pseudocubic Si3P4 (space group P-43m) by r2SCAN shifted to the HSE06 gap → n_∞ 3.34, high-frequency dielectric constant 11.1, refractive index at a wavelength of 589 nm 3.68, photon energy at which the direct absorption coefficient reaches 1 μm⁻¹ 1.26 eV, theoretical offset of the absorption onset above the band gap 0.24 eV, photon energy at which the direct absorption coefficient reaches 10 μm⁻¹ 2.70 eV
V3SBr7 (space group Cm) by r2SCAN+U+rVV10 shifted to the HSE06 gap → n_∞ 2.26, high-frequency dielectric constant 5.11, refractive index at a wavelength of 589 nm 2.57, static electronic birefringence 0.267, refractive-index anisotropy at 589 nm 0.568, photon energy at which the direct absorption coefficient reaches 1 μm⁻¹ 2.18 eV
HgH2SCl2 (space group Cmc2_1) by r2SCAN+rVV10 shifted to the HSE06 gap → n_∞ 2.00, high-frequency dielectric constant 4.01, refractive index at a wavelength of 589 nm 2.07, static electronic birefringence 0.144, refractive-index anisotropy at 589 nm 0.156, Abbe no. 20
K2AcPuS4 (space group P2/m) by r2SCAN+rVV10 shifted to the HSE06 gap → n_∞ 2.07, high-frequency dielectric constant 4.28, refractive index at a wavelength of 589 nm 2.15, static electronic birefringence 0.151, refractive-index anisotropy at 589 nm 0.197, photon energy at which the direct absorption coefficient reaches 1 μm⁻¹ 2.86 eV
Bi2FeSnO6 (space group P2_1/c) by r2SCAN+U shifted to the HSE06 gap → n_∞ 2.39, high-frequency dielectric constant 5.71, refractive index at a wavelength of 589 nm 2.50, static electronic birefringence 0.055, refractive-index anisotropy at 589 nm 0.060, Abbe no. 16
RbZnP3O9 (space group R32) by r2SCAN shifted to the HSE06 gap → n_∞ 1.51, high-frequency dielectric constant 2.28, refractive index at a wavelength of 589 nm 1.52, static electronic birefringence 0.020, refractive-index anisotropy at 589 nm 0.021, Abbe no. 79
CsLiCd3O4 (space group Cm) by r2SCAN shifted to the HSE06 gap → n_∞ 2.04, high-frequency dielectric constant 4.14, refractive index at a wavelength of 589 nm 2.19, static electronic birefringence 0.022, refractive-index anisotropy at 589 nm 0.064, photon energy at which the direct absorption coefficient reaches 1 μm⁻¹ 2.31 eV
RbK3In2Br6 (space group C2/m) by r2SCAN+rVV10 shifted to the HSE06 gap → n_∞ 1.84, high-frequency dielectric constant 3.39, refractive index at a wavelength of 589 nm 1.91, static electronic birefringence 0.009, refractive-index anisotropy at 589 nm 0.011, Abbe no. 17
RbPbTaS4 (space group P2_1/m) by r2SCAN shifted to the HSE06 gap + SOC → n_∞ 2.38, high-frequency dielectric constant 5.65, refractive index at a wavelength of 589 nm 2.56, static electronic birefringence 0.161, refractive-index anisotropy at 589 nm 0.225, Abbe no. 9.4
K3SmAs2S8 (space group C2/c) by r2SCAN+rVV10 shifted to the HSE06 gap → n_∞ 2.11, high-frequency dielectric constant 4.47, refractive index at a wavelength of 589 nm 2.21, static electronic birefringence 0.099, refractive-index anisotropy at 589 nm 0.131, Abbe no. 15
Zn4Ta2O9 (space group P-1) by r2SCAN shifted to the HSE06 gap → n_∞ 2.03, high-frequency dielectric constant 4.11, refractive index at a wavelength of 589 nm 2.07, static electronic birefringence 0.043, refractive-index anisotropy at 589 nm 0.047, Abbe no. 33
MgPbAt4 (space group C2/m) by r2SCAN+rVV10 shifted to the HSE06 gap → n_∞ 2.51, high-frequency dielectric constant 6.30, refractive index at a wavelength of 589 nm 2.75, static electronic birefringence 0.126, refractive-index anisotropy at 589 nm 0.183, Abbe no. 7.7